Ge1 Nb2 Ta1 in I-4 by r²SCAN => 5d-projected local density of states at the Fermi level per eV per tantalum atom 0.65, 4d-projected local density of states at the Fermi level per eV per niobium atom 0.81, 4s-projected local density of states at the Fermi level per eV per germanium atom 0.014, 4p-projected local density of states at the Fermi level per eV per germanium atom 0.11
Ca1 Ga1 Rh2 Sn1 in P4/nmm by r²SCAN => 3d-projected local density of states at the Fermi level per eV per calcium atom 0.35, 4d-projected local density of states at the Fermi level per eV per rhodium atom 0.43, 4s-projected local density of states at the Fermi level per eV per gallium atom 0.054, 4p-projected local density of states at the Fermi level per eV per gallium atom 0.49, 5s-projected local density of states at the Fermi level per eV per tin atom 0.053, 5p-projected local density of states at the Fermi level per eV per tin atom 0.35